Computed values

Task: estimate the r²SCAN shifted to the HSE06 gap result for FrSeO2F (space group P2_1/m).
Answer: threshold energy for direct absorption of 1 per micrometer 5.08 eV, computed offset of the absorption onset above the band gap 0.02 eV, threshold energy for direct absorption of 10 per micrometer 5.73 eV, coefficient of direct absorption for 589 nm light 0.00 per μm and ideal PCE at 0.5 μm absorber thickness (direct transitions only) 0.0 %